| formula | symmetry | functional | result |
|---|---|---|---|
| C$_{14}$H$_{13}$N$_3$O$_2$S | P$\bar{1}$, #2 | HSE06 | computed least direct gap 3.35 eV; computed band gap with spin-orbit coupling 3.35 eV |
| HfMn$_6$Sn$_6$ | P6/mmm, #191 | r2SCAN | sizes of spin moments (with spin-orbit coupling, Mn) 3.55 μB |
| CaYO$_2$Cl | C2/m, #12 | r2SCAN shifted to the HSE06 gap | refractive index at 589 nm (at 28° from c) 1.79; refractive index at 589 nm (at 19° from a) 1.82; refractive index at 589 nm (along b) 1.82 |
| CsAmTe$_2$ | R$\bar{3}$m, #166 | r2SCAN+rVV10 | net moment 1.50 μB/atom |
| CsMoO3(IO3) | Pna21 | r2SCAN | elastic constant (C11) 49.6 GPa; elastic constant (C12) 17.8 GPa; elastic constant (C13) 20.3 GPa; elastic constant (C22) 68.6 GPa; elastic constant (C23) 22.3 GPa; elastic constant (C33) 81.5 GPa |
| Ba$_2$Fe$_3$HP$_6$O$_{22}$ | P$\bar{1}$, #2 | HSE06 | computed band gap 4.01 eV |
| NbCo$_5$ | F$\bar{4}$3m, #216 | r2SCAN | absorption of a small sphere in water (400 to 700 nm) 11 μm²/μm³; absorption of a small sphere in water (700 to 1350 nm) 4.0 μm²/μm³ |
| LaGeS$_3$ | Pna2$_1$, #33 | r2SCAN | states at the Fermi level per eV per atom of its element (La 5d) 0.017; states at the Fermi level per eV per atom of its element (La 4f) 0.007; states at the Fermi level per eV per atom of its element (Ge 4s) 0.065; states at the Fermi level per eV per atom of its element (Ge 4p) 0.048; states at the Fermi level per eV per atom of its element (S 3p) 0.038 |
| BaPaAs$_2$ | R$\bar{3}$m, #166 | r2SCAN+rVV10 | states at Fermi level with spin-orbit coupling 0.85 per eV per atom |
| MnAlCrO$_4$ spinel | Imma, #74 | r2SCAN+U | bulk modulus 192 GPa |
| Ca$_3$LaIr$_8$ | P3m1, #156 | r2SCAN | volume 18.1 Å³/atom |
| Zn2MnWO6 | R3 | r2SCAN+U | bulk modulus 145 GPa |
| Ba3CdPu2O9 | P-3m1 | r2SCAN | electron density of states mass 23 m_e; effective density of conduction states at 300 K 2.7e+21 per cm³; distance to the next conduction band of its spin 0.34 eV; hole mass 15 m_e; hole density of states mass 16 m_e; effective density of valence states at 300 K 1.6e+21 per cm³ |
| BaMgRhIn2 | P4/mmm | r2SCAN | energy of formation -0.51 eV/atom |
| CoInAs | Pmn21 | HSE06 | computed band gap 0.00 eV |
| Al(SO$_4$)F | C2/c, #15 | r2SCAN | electrons per atom (filled shells, Al 3p) 0.7; band centre from the valence band top (filled shells, Al 3p) -6.46 eV; electrons per atom (filled shells, S 3p) 1.2; band centre from the valence band top (filled shells, S 3p) -6.64 eV; electrons per atom (filled shells, O 2p) 4.9; band centre from the valence band top (filled shells, O 2p) -3.16 eV |
| Sr2MgH6 | P-3m1 | r2SCAN | mean Bader charge (Sr) 1.49 e; mean Bader charge (Mg) 1.65 e; mean Bader charge (H) -0.77 e |
| half-Heusler HfRhSb | F-43m | r2SCAN shifted to the HSE06 gap | direct absorption at 589 nm 0.00 per μm; efficiency of an ideal solar cell 0.5 μm thick by direct absorption 11.6 % |
| Ag3Mn4ZrO12 | Im-3 | r2SCAN+U | plasma frequency 2.51 eV; rms Fermi velocity 3.63 ×10⁵ m/s; resistivity times mean free path 29.8 ×10⁻¹⁶ Ω m²; spin polarisation of current 100 % |
| Cs2PtCl3F | Amm2 | r2SCAN+rVV10 | mean Bader basin volume (Cs) 35.7 Å³; mean Bader basin volume (Pt) 25.0 Å³; mean Bader basin volume (Cl) 30.7 Å³; mean Bader basin volume (F) 15.3 Å³ |
| SrLa$_2$S$_2$F$_4$ | I4/mmm, #139 | r2SCAN | distance to the next valence band 0.00 eV |
| PdAl2Cl8 | P21/c | r2SCAN+rVV10 | mean electron mass 19.00 m_e |
| Zn2GaAl3 | P63/mmc | r2SCAN | absorption of a small sphere in water (400 to 700 nm) 2.7 μm²/μm³; absorption of a small sphere in water (700 to 1350 nm) 0.78 μm²/μm³ |
| Cu$_2$S$_2$O$_7$ | C2/c, #15 | r2SCAN + spin-orbit coupling | valence spin splitting 0.00 meV; valence spin splitting coefficient α 0.00 eV Å; conduction spin splitting 0.00 meV; conduction spin splitting coefficient α 0.00 eV Å |
| Cs4US5 | I4 | r2SCAN+rVV10 | band centre from the valence band top (filled shells, S 3p) -1.32 eV |
| Zr$_2$RuGa$_3$ | P6$_3$/mmc, #194 | r2SCAN | quadrupole coupling size (Ru) 53.6 MHz; highest NQR line (Ru) 16.1 MHz; field gradient Vzz (Ga) -7.85 ×10²¹ V/m²; field gradient's asymmetry (Ga) 0.26; quadrupole coupling size (Ga) 32.5 MHz; highest NQR line (Ga) 16.4 MHz |
| CaAgF4 | I41/a | r2SCAN | mean electron mass 27.00 m_e |
| Ni$_6$Rh$_2$Zn | C2/m, #12 | r2SCAN | elastic constant (C44) 136 GPa; elastic constant (C55) 81.7 GPa; elastic constant (C66) 123 GPa; elastic constant (C15) 27.6 GPa; elastic constant (C25) 3.8 GPa; elastic constant (C35) -30.5 GPa |
| LaGaO3 | I4/mcm | r2SCAN | electrons per atom (filled shells, Ga 4p) 0.7; band centre from the valence band top (filled shells, Ga 4p) -3.58 eV; electrons per atom (filled shells, O 2p) 4.9; band centre from the valence band top (filled shells, O 2p) -1.87 eV |
| TaRh$_3$Ga$_2$ | P4/mmm, #123 | r2SCAN | electrons per atom (filled shells, Ta 5d) 3.8; band centre from the Fermi level (filled shells, Ta 5d) -2.63 eV; electrons per atom (filled shells, Rh 4d) 8.3; band centre from the Fermi level (filled shells, Rh 4d) -3.07 eV; electrons per atom (filled shells, Ga 4s) 1.0; band centre from the Fermi level (filled shells, Ga 4s) -8.01 eV |
| berlinite (aluminum phosphate) | - | r2SCAN | mean electron mass 0.52 m_e |
| Zr$_2$CoIrSb$_2$ | Pm, #6 | r2SCAN | electrons per atom (filled shells, Sb 5s) 1.5; band centre from the valence band top (filled shells, Sb 5s) -10.06 eV; electrons per atom (filled shells, Sb 5p) 3.6; band centre from the valence band top (filled shells, Sb 5p) -3.47 eV |